Simulation summary

[r2SCAN meta-GGA] Hf2Pd9Bi (space group P4/mmm): colour parameter L* = 81, CIELAB a* = -2, yellowness (b*) = -2, C* = 3